Computed values

luzonite Ga₃AlAs₄ [#215], Ru-for-Ga substitution (Ru_Ga), alloy with ordered site occupancies by r²SCAN (remark: this charge state isn't settled) => distance from the Ru atom to its nearest neighbour, As (charge -1) 2.41 Å, displacement of the Ru atom from the lattice site (charge -1) 0.01 Å